First-principles data

r2SCAN gives Bi-2223 (Sr₂Ca₂Bi₂Cu₃O₁₀) a net magnetization of 0.0 μ_B/atom.
r2SCAN gives MnPd₃Al (Cmcm) a net magnetization of 0.0 μ_B/atom.